PBE+D3(BJ) run on gallium(III) telluride (R3̄m) finished: energy of formation = -0.2 eV per atom [measured: Ga2Te3 (α, F-43m): formation enthalpy = -239 kJ/mol]